{"formula": "OH-terminated amorphous SiO2 (4.1 OH nm⁻²)", "case": "reaction [C2F3O2]* + Ru(tmm)(CO)3 → [C2F3O2]Ru(tmm)(CO)2* + CO (Ru(tmm)(CO)3 = tricarbonyl(trimethylenemethane)ruthenium) at a full inhibitor layer of CF3COOH (bound by CF3COOH + OH* → C2O2F3* + H2O; 3.4 per nm²), 1.45 nm² cell, gas at 10 Pa", "xc": "transition-state theory on HSE06-D3(BJ)//r2SCAN+rVV10", "remark": "not checked against measurements; an unconfirmed saddle; one patch of a glass that a learned potential made; the slab has a lower form; with estimated vibrations", "log10(net TOF / s⁻¹) at 150 °C, without competing reactions": -18.7, "log10(net TOF / s⁻¹) at 250 °C, without competing reactions": -15.5, "log10(net TOF / s⁻¹) at 350 °C, without competing reactions": -13.3}